First-principles data

SiO2 (amorphous), one He atom, closest guest–host pair He···O at 2.34 Å, in one cell's bottleneck, bounded by a ring of 9 Si plus 9 O and centred 2.24 Å from the nearest atom of the glass without the guest
functional: rev-vdW-DF2 on r2SCAN+rVV10 geometries
remark: not checked against measurements; a learned potential made the glass
overall permeation barrier along the optimal minimum-energy path (MEP) through the glass, referenced to the isolated gas species: 0.24 eV
diffusion activation energy ED (maximum along the most favourable pathway through the glass, measured from the most stable site): 0.30 eV